Simulation summary

compound	functional	remark	adsorption energy per atom of the first monolayer, free-atom reference (positive = exothermic) [eV]
pseudomorphic Pd on bare TiN(111), ending in Ti	r2SCAN+rVV10	this method missed its lab check on wetting; the slab's magnetism may be an artefact	5.53